{"compound": "CaBi2TeSe3", "space_group": "P3m1, No. 156", "method": "r2SCAN", "formation energy [eV/atom]": -0.93}
{"compound": "Fe2GeO5", "space_group": "Pbam, No. 55", "method": "r2SCAN+U", "formation energy [eV/atom]": -1.72}
{"compound": "AgC2Sb", "space_group": "Cc", "method": "r2SCAN+rVV10", "formation energy [eV/atom]": 0.06}
{"compound": "Mn5Hg", "space_group": "C2/m", "method": "r2SCAN", "formation energy [eV/atom]": 0.02}
{"compound": "Ge2WSe7", "space_group": "Pc, No. 7", "method": "r2SCAN+rVV10", "formation energy [eV/atom]": -0.32}
{"compound": "Sr2Mg3S5", "space_group": "C2/m, No. 12", "method": "r2SCAN", "formation energy [eV/atom]": -1.92}
{"compound": "Sr2MnOS3", "space_group": "Cmc21, No. 36", "method": "r2SCAN", "formation energy [eV/atom]": -1.71}
{"compound": "Li2C2O4·10H2O", "space_group": "C2/m", "method": "r2SCAN+rVV10", "formation energy [eV/atom]": -1.17}
{"compound": "Rb2GeF6", "space_group": "Fdd2", "method": "r2SCAN", "formation energy [eV/atom]": -2.81}
{"compound": "Y2ZnNiSe5", "space_group": "Cm", "method": "r2SCAN+rVV10", "formation energy [eV/atom]": -1.42}
{"compound": "Sc(IO3)(SeO4)", "space_group": "P1, No. 1", "method": "r2SCAN", "formation energy [eV/atom]": -1.36}
{"compound": "BaMgTe2", "space_group": "Pnma, No. 62", "method": "r2SCAN+rVV10", "formation energy [eV/atom]": -1.54}
{"compound": "Se2Br2", "space_group": "Aea2", "method": "r2SCAN+rVV10", "formation energy [eV/atom]": -0.07}
{"compound": "Mn2MoO6", "space_group": "Cm", "method": "r2SCAN+U", "formation energy [eV/atom]": -1.82}
{"compound": "MnFeHfN3", "space_group": "Pnma, No. 62", "system": "no spin", "method": "r2SCAN", "formation energy [eV/atom]": -0.65}
{"compound": "Hg2CdF6", "space_group": "Cmce, No. 64", "method": "r2SCAN", "formation energy [eV/atom]": -1.89}
{"compound": "AuBO2", "space_group": "P21/c, No. 14", "method": "r2SCAN", "formation energy [eV/atom]": -1.49}
{"compound": "MnRhAl2", "space_group": "I4/mmm, No. 139", "method": "PBEsol", "formation energy [eV/atom]": -0.56}
{"compound": "Sc4As2S3", "space_group": "C2/m, No. 12", "method": "r2SCAN+rVV10", "formation energy [eV/atom]": -1.93}
{"compound": "MgBe6C2N2", "space_group": "P-4m2, No. 115", "method": "r2SCAN", "formation energy [eV/atom]": -0.67}
{"compound": "Pt3Zn5Sn2", "space_group": "P-3m1, No. 164", "method": "r2SCAN", "formation energy [eV/atom]": -0.46}
{"compound": "V2OCl4", "space_group": "C2/m", "method": "r2SCAN+U+rVV10", "formation energy [eV/atom]": -1.70}
{"compound": "Co2MnSiO6", "space_group": "P21/c", "method": "r2SCAN+U", "formation energy [eV/atom]": -1.99}
{"compound": "Ti3Ru4Sb2", "space_group": "R3m, No. 160", "method": "r2SCAN", "formation energy [eV/atom]": -0.68}
{"compound": "Na8GeO3N2", "space_group": "P1", "method": "r2SCAN", "formation energy [eV/atom]": -0.91}
{"compound": "SrGa2Sn3", "space_group": "Pnma, No. 62", "method": "r2SCAN", "formation energy [eV/atom]": -0.35}
{"compound": "Fe2CoGe", "space_group": "F-43m, No. 216", "method": "r2SCAN", "formation energy [eV/atom]": -0.09}
{"compound": "Zr3Se5", "space_group": "P21", "method": "r2SCAN+rVV10", "formation energy [eV/atom]": -1.59}
{"compound": "CaSn(CO3)2", "space_group": "P21/c, No. 14", "method": "r2SCAN", "formation energy [eV/atom]": -1.90}
{"compound": "LiYVO4", "space_group": "Cmcm, No. 63", "method": "r2SCAN", "formation energy [eV/atom]": -2.98}
{"compound": "MgAl2SiN4", "space_group": "Pc, No. 7", "method": "HSE06", "formation energy [eV/atom]": -1.35}
{"compound": "VMn2Bi3", "space_group": "R-3c, No. 167", "method": "r2SCAN+rVV10", "formation energy [eV/atom]": 0.00}